Calculated properties

## 6-cation-layer free-standing (001) slab of C2/m θ-Al₂O₃, indices based on a 11.8 × 2.9 × 5.6 Å unit cell, 2×1 supercell, coverage of 5 H₂O per 34 Å² on each side
one-shot HSE06 on r2SCAN+rVV10 orbitals and geometries results
remark: not checked against measurements; some molecules are loosely bound and turn easily; sensitive to the arrangement of H
Δ(E_vac − E_VBM) relative to the bare film (bulk VBM, mean of the two faces): -3.70 eV

## vacuum-separated ZrO₂ (101) slab containing 8 cation planes and constructed from the non-centrosymmetric orthorhombic structure (space group Pca2_1), P along [001], double-sided H₂O adsorption (2 per face) with 1 H⁺ removed at P+ and re-adsorbed at P−, all per 37 Å² cell
r2SCAN+rVV10 results
remark: not checked against measurements; the bare film is only metastable; sensitive to the arrangement of H
Δ(E_vac − E_VBM) relative to the bare film (bulk VBM, mean of the two faces): -0.61 eV